First-principles data

With WC, we obtain for a freestanding sheet of nickel iodide (NiI2) a hole mass (harmonic mean over directions) of 0.509 m_e and a largest spin moment on one atom of 1.244 μB.